## 4H-SiC (P63mc), Fe on Si's site, on the 2b site with 4 C neighbours at a mean 1.89 Å
DD-RSH-CAM results
Fe–C nearest-neighbour bond length for charge -2: 2.06 Å
displacement of Fe from the lattice site in charge state -2: 0.01 Å